compound; case; functional; remark; molecular E_ads, negative for exothermic adsorption [eV]
pristine W(110); "(cyclopentadienyl)tris(dimethylamido)hafnium adsorbed on a full inhibitor layer of benzenethiol (bound by PhSH → C6H5S* + ½ H2; 2.0 per nm²), 1.48 nm² cell"; rev-vdW-DF2//r2SCAN+rVV10; not checked against measurements; -0.79
Si(100)-(2×1), with one H on each dimer atom, carrying the product of Si-H* + Ru(dmpd)2 → Si-Ru(dmpd)* + Hdmpd (with further changes of bonds); H2 adsorbed, 1.18 nm² cell; r2SCAN+rVV10; "not checked against measurements; includes a rearrangement of the surface; the precursor's own reaction is doubtful"; -0.13
bare cubic-phase TaN(100) with a distortion; tetraisopropoxohafnium adsorbed, 1.54 nm² cell; rev-vdW-DF2//r2SCAN+rVV10; "not checked against measurements; a structure isn't fully relaxed; its electronic state is in doubt; the ideal slab's distortion is peculiar to this cell"; -4.08
bare Cu(111); "(1-ethyl-1,4-cyclohexadiene)(ethylbenzene)ruthenium adsorbed on a full inhibitor layer of acetic acid (bound by AcOH → C2H3O2* + ½ H2; 6.7 per nm²), 1.48 nm² cell"; r2SCAN+rVV10; not checked against measurements; -0.61
bare Ru(0001); "RuO4 adsorbed on a full inhibitor layer of benzenethiol (bound by PhSH → C6H5S* + ½ H2; 1.9 per nm²), 1.57 nm² cell"; optB88-vdW//r2SCAN+rVV10; not checked against measurements; -1.99
methyl-terminated amorphous SiO2 with residual OH (2.8 Si-CH3 and 1.4 OH per nm²), a model of SiOCH; "trihydrido(trimethylamine)aluminium adsorbed on a full inhibitor layer of (dimethylamino)trimethylsilane (bound by SiMe3(NMe2) + H* → SiC3H9* + C2H7N; 0.7 per nm²), 1.45 nm² cell"; HSE06-D3(BJ)//r2SCAN+rVV10; "not checked against measurements; one patch of a glass that a learned potential made; the slab may have a lower form"; -0.59
hydroxylated monoclinic ZrO2 (-111) surface with a bridging OH density of 4.5 nm⁻²; "H2O adsorbed on a full inhibitor layer of ethanol (bound by EtOH + OH* → C2H5O* + H2O; 4.5 per nm²), 1.33 nm² cell"; optB88-vdW//r2SCAN+rVV10; r2SCAN+rVV10 missed its lab check on layers' densities and losses; -1.14
amorphous HfO2 with 6.7 F per nm²; "MoCl5 adsorbed on a full inhibitor layer of (dimethylamino)trimethylsilane (bound by SiMe3(NMe2) + F* → C2H6N* + SiC3H9F; 2.5 per nm²), 1.19 nm² cell"; rev-vdW-DF2//r2SCAN+rVV10; "not checked against measurements; one patch of a glass that a learned potential made; the slab has a lower form"; -0.79
amorphous Si3N4 film surface with NH2 and NH site densities of 4.3 and 4.3 nm⁻², respectively; "H2O adsorbed on a full inhibitor layer of butyltrihydroxysilane (bound by Si(nBu)(OH)3 + NH2* → SiC4H11O3* + NH3; 3.4 per nm²), 1.16 nm² cell"; r2SCAN+rVV10; "this method missed its lab check on layers' densities and losses; one patch of a glass that a learned potential made; the slab has a lower form"; -0.54
pristine Pt(111); "MoCl5 adsorbed on a full inhibitor layer of butanethiol (bound by BuSH → C4H9S* + ½ H2; 5.4 per nm²), less one molecule per cell,, 1.67 nm² cell"; optB88-vdW//r2SCAN+rVV10; "not checked against measurements; the inhibitors move aside, over an unknown barrier"; -1.49
bare NiAl(110) surface; "MoO2Cl2 adsorbed on a full inhibitor layer of butanethiol (bound by BuSH → C4H9S* + ½ H2; 6.5 per nm²), 0.92 nm² cell"; r2SCAN+rVV10; not checked against measurements; -0.62
amorphous Al2O3 with 7.2 OH per nm²; bis(acetylacetonato)dicarbonylruthenium adsorbed, 2.22 nm² cell; rev-vdW-DF2//r2SCAN+rVV10; "not checked against measurements; one patch of a glass that a learned potential made; the slab has a lower form"; -1.31
pristine Mo(110); "MoCl5 adsorbed on a full inhibitor layer of octylphosphonic acid (bound by OctPO3H2 → PC8H18O3* + ½ H2; 5.9 per nm²), less one molecule per cell,, 1.54 nm² cell"; r2SCAN+rVV10; "not checked against measurements; the adsorbed precursor is ionized, so this holds only at about one per cell; the reference layer relaxed to a lower form"; -1.61
bare TiN(100); "bis(ethylcyclopentadienyl)ruthenium adsorbed on a full inhibitor layer of CF3C2H4SH (bound by CF3C2H4SH → C3H4SF3* + ½ H2; 5.6 per nm²), less one molecule per cell,, 1.78 nm² cell"; rev-vdW-DF2//r2SCAN+rVV10; not checked against measurements; -0.61
amorphous MoO3 with 4.1 OH/nm² (model of the native oxide on Mo); "MoO2Cl2 adsorbed on a full inhibitor layer of ethanol (bound by EtOH + OH* → C2H5O* + H2O; 3.4 per nm²), 1.46 nm² cell"; ωB97M-V//r2SCAN+rVV10; "not checked against measurements; one patch of a glass that a learned potential made"; -0.74
wurtzite CoO(0001) with 5.7 bridging OH per nm² (a model of cobalt's native oxide), carrying the product of MoO2Cl2 → MoO2Cl* + Cl*; H2 adsorbed, 1.40 nm² cell; optB88-vdW//r2SCAN+rVV10; "not checked against measurements; this method nearly closes the oxide's gap"; -0.08
a-WO3 with 4.1 OH/nm² (W native oxide model); "tricarbonyl(trimethylenemethane)ruthenium adsorbed on a full inhibitor layer of 3-hexyne (bound by hexyne + H* → C6H11*; 2.7 per nm²), less one molecule per cell,, 1.46 nm² cell"; r2SCAN+rVV10; "not checked against measurements; one patch of a glass that a learned potential made"; -0.73
hydroxylated rutile SnO2(110) carrying 4.7 terminal OH per nm² and 4.7 bridging OH per nm²; bis(ethylcyclopentadienyl)ruthenium adsorbed, 1.29 nm² cell; rev-vdW-DF2//r2SCAN+rVV10; "not checked against measurements; an electron probably moves on adsorption; sensitive to the slab's thickness"; -0.84